DFT results

## ordered Hf3Al0.5Ga0.5N (space group Amm2, No. 38)
r2SCAN meta-GGA results
longest distance from Hf to its first shell of neighbours: 2.263 Å

## cotunnite HfO2 (space group Pnma)
r2SCAN meta-GGA results
longest distance from Hf to its first shell of neighbours: 2.544 Å

## Hf3SiC (space group Cmcm, No. 63), -1.6% biaxial strain in the (001) plane
r2SCAN meta-GGA results
longest distance from Hf to its first shell of neighbours: 2.266 Å
strain normal to the (001) plane: 1.043 %